DFT results

clean Si(111)-2×2 with adatoms, neutral Pb atom on Si's site, 1.54 nm² cell / rev-vdW-DF2//r2SCAN+rVV10 (remark: r2SCAN+rVV10 missed its lab check) / segregation energy from layer 6 to the adatom position, negative if favored: -1.99 eV / sixth-to-top-layer segregation energy for the site under an adatom, negative if favorable: -0.99 eV / segregation energy from layer 6 to a threefold site in the outermost layer, negative if favored: -1.36 eV / E_seg(6→2), negative = favourable: -0.57 eV / ΔE_seg from layer 6 to layer 3, negative when the atom prefers layer 3: -0.27 eV